tetragonal barium tetrafluorostannate, sheet, 2 monolayers by HSE06@PBE -> IP 6.31 eV
chalcopyrite silver thiogallate (space group No. 122), (110) surface, thickness t = 5.9 Å by HSE06@PBE -> IP 6.78 eV
PtSnS2Se2 (space group No. 6), sheet, 3 monolayers by DFT-HSE06 (remark: doubtful) -> IP 6.58 eV
Ba2S3 (space group No. 109), (110) surface, thickness t = 4.2 Å by DFT-HSE06 -> IP 4.84 eV
CsCl-type cesium iodide, (110) surface, thickness t = 9.6 Å by DFT (LDA) -> IP 5.07 eV [expt.: CsI (Pm-3m): ionisation energy 6.45 eV (photoelectric threshold)]
SnSSe (space group No. 109), (110) surface, thickness t = 5.3 Å by DFT (LDA) -> IP 5.50 eV
In2Ga3As5 (space group R3m), (11-20) surface, 6.2 Å film by DFT-PBEsol -> IP 4.99 eV
Si3C2Ge (space group No. 44), (100) surface, thickness t = 9.6 Å by DFT-PBEsol -> IP 5.31 eV
BiSbTe3 (space group C2/m), sheet, 1 layer by HSE06@PBE -> IP 5.29 eV
lead(II) sulfide, sheet by DFT-PBE -> IP 4.50 eV
Sn2CdBeP4 (space group No. 82), (100) surface, thickness t = 11.3 Å by HSE06@PBE -> IP 5.21 eV
SnMgAs2 (space group No. 160), (11-20) surface, thickness t = 6.5 Å by DFT-PBE -> IP 5.01 eV